HSE06 predicts that a complex of a substitutional Mg impurity at the Al site and an O monovacancy (MgAl–VO) in theta-alumina (0 charge state, total spin 1/2, 3-coordinate O site (average O–Al distance 1.83 Å) and 6-coordinate Al site (average Al–O distance 1.93 Å), approximate point group C1) (remark: this charge is never the stable one) has an integrated spin density summed over all Al sites of 0.59 electrons, an integrated spin density summed over all Mg sites of 0.11 electrons and an integrated spin density summed over all O sites of 0.29 electrons.
r2SCAN on HSE06 geometries predicts that Hf on Al's site next to Mg on Al's site in wurtzite AlN (P63mc) (charge -1, spin 1/2, about Cs symmetry) has an integrated spin density summed over all Al sites of 0.36 electrons, an integrated spin density summed over all Hf sites of 0.30 electrons, an integrated spin density summed over all Mg sites of 0.00 electrons and an integrated spin density summed over all N sites of 0.34 electrons.